formula & space group & method & average distance from C to its 6 nearest neighbors [Å] \\
\hline
W2Ta2CN3 & Fmm2, orthorhombic & PBEsol & 2.199 \\